Simulation summary

trigonal FePd2Co3Ni3 intermetallic (space group P31m) was studied in optB88-vdW (remark: doubtful: it includes the strain energy of another functional's geometry), where its ΔE_mix vs. P3m1 FeCoNi and P3m1 PdCoNi equals -18.41 meV/atom. trigonal Fe2PdCo3Ni3 intermetallic (space group P31m) was studied in LAK (remark: doubtful: it includes the strain energy of another functional's geometry), where its ΔE_mix vs. P3m1 FeCoNi and P3m1 PdCoNi equals -15.00 meV/atom.